First-principles data

DFT-HSE06 predicts that anti-Ruddlesden-Popper I2Na4O(1 0 0) (9.3 Å slab) has a ⟨dNN⟩ of 2.542 Å, a film thickness measured between the outermost atomic centers of 7.362 Å and a closest atom–atom distance of 2.227 Å.